DFT results

When PtRhLa4Br2 (space group P2/m) is calculated with r2SCAN+rVV10, the DOS(EF) is 0.63 per eV per atom.

We ran r2SCAN on SrY2Mg3 (space group P4/mmm) and found that its DOS(EF) is 0.87 per eV per atom.

We ran r2SCAN on SnIn2Pt3Y3 (space group Amm2) and found that its DOS(EF) is 0.47 per eV per atom.

We ran r2SCAN on SnRh2SrSb (space group P4/nmm) and found that its DOS(EF) is 0.53 per eV per atom.